Simulation summary

1. (11-20)-oriented CuAg$_{6}$ surface (#148), 3.7 Å film: hybrid DFT (HSE06) (remark: doubtful: it includes the strain energy of another functional's geometry) E$_{surf}$ 0.94 J m⁻²
2. Nb6WC2N5 (P1), neutral Nb vacancy (site 5 of 6), 28-atom cell: TM DOS within ~0.4 eV of E$_{F}$ 0.327 states/eV per atom
3. (100)-oriented IrFeCaP$_{2}$ surface (#119), 5.8 Å film: DFT (LDA) (remark: doubtful: it includes the strain energy of another functional's geometry) E$_{surf}$ 1.99 J m⁻²
4. (110)-oriented Al$_{2}$Pd$_{8}$Sb surface (#12), 11.6 Å film: hybrid DFT (HSE06) DOS within ~0.2 eV of E$_{F}$ 0.293 states/eV per atom
5. (11-20)-oriented SnPb$_{2}$SSe$_{2}$ surface (#164), 6.3 Å film: DFT (r2SCAN) avg. NN distance r$_{NN}$ 2.815 angstrom, film thickness (nucleus to nucleus) 4.072 angstrom, minimum interatomic distance 2.737 angstrom
6. CdCsCl$_{2}$Br (#123), S$_\text{Cl}$ defect, 1 in 12: DFT (PBEsol) a-axis lattice constant 5.229 angstrom, lattice parameter c 5.462 angstrom, average distance from the dopant site to its 2 nearest neighbors 2.542 angstrom, relative variation of the volume per atom 0.404 %
7. NaRb$_{5}$O$_{2}$Te (#123), v$_\text{Te}^{0}$ defect, 36-atom cell, from the pure elements: MACE-MPA-0 (machine-learned potential) formation energy E$_{f}$ 3.09 eV
8. (001)-oriented Zn$_{2}$AgLa surface (#62), 15.3 Å film: DFT (r2SCAN) DOS within ~0.2 eV of E$_{F}$ 0.727 states/eV per atom
9. Mo$_{2}$S$_{2}$SeTe, As$_\text{S}$ defect (site 2 of 2) in a sheet, 25% As: DFT (r2SCAN) (remark: doubtful) work function 5.22 eV
10. Ba3SeO6 (R-3), Cs substituting for Ba (6-fold site), 1 in 9: PBEsol+D3(BJ) total spin moment per cell 0.988 Bohr magnetons, largest local magnetic moment (spin contribution) 0.090 Bohr magnetons
11. La6As2SeS3 (C2/m), neutral S interstitial, 36-atom cell, from the pure elements: hybrid DFT (HSE06) (remark: doubtful: it includes the strain energy of another functional's geometry) formation energy E$_{f}$ -0.43 eV
12. (001)-oriented perovskite TiMnO$_{3}$ surface, 10.2 Å film: PBEsol+U (remark: not the ground state; doubtful: it includes the strain energy of another functional's geometry) E$_{surf}$ 1.33 J m⁻²
13. TiPt5Au3 (Imm2): r2SCAN+SOC (remark: doubtful: it includes the strain energy of another functional's geometry) formation enthalpy -0.33 eV/atom
14. AlBa$_{3}$Sb$_{2}$O$_{9}$ (#164), C$_\text{O}$ defect (next to 2 Sb), 1 in 18: DFT (PBEsol) substitution energy 6.95 eV
15. InRh$_{2}$Pu$_{2}$ (#127): DFT (PBEsol) calculated band gap 0.00 eV
16. SnSi3O8 (P3): hybrid DFT (HSE06) cell volume per atom 17.7 Å3/atom